First-principles data

With TASK, we obtain for an N dangling bond (backed by two Si) near the interface of Si3N4 on GaN(1-100) (1.5 Å into the amorphous Si3N4 from interface 1) (remark: one site in one model; the same calculation in HSE06 missed its lab check) a transition level above valence band of GaN (+1/0) of 1.02 eV and a transition level above valence band of GaN (0/-1) of 1.96 eV.
With HISS, we obtain for a Ga-site vacancy with 2 H atoms added, near the interface of Al2O3 on (0001) GaN (0.8 Å deep in GaN, interface 1, Ga-face (0001) GaN/Al2O3) (remark: one site in one model; a metastable level in HSE06; the same calculation in HSE06 missed its lab check) a transition level above valence band of GaN (0/-1) of 1.49 eV.
With DFT (r2SCAN), we obtain for a Ga vacancy near the interface between SiO2 and GaN(1-100) (in GaN, 3.4 Å from interface 2, bonded to 4 N atoms) (remark: one site in one model; a metastable level in HSE06; a broken-symmetry spin state; the same calculation in HSE06 missed its lab check) a transition level above valence band of GaN (+1/0) of 0.08 eV.
With HISS, we obtain for an N vacancy with added H near the Al2SiO5/GaN(0001) interface (1.5 Å deep in GaN, interface 1, Ga-face (0001) GaN/Al2SiO5) (remark: one site in one model; a metastable level in HSE06; the passivant doesn't stay bonded at the defect; includes a wider rearrangement of the stack; its depth differs with its charge; the same calculation in HSE06 missed its lab check) a transition level above valence band of GaN (+4/+3) of 3.21 eV, a transition level above valence band of GaN (+3/+2) of 1.34 eV and a transition level above valence band of GaN (+2/+1) of 3.73 eV.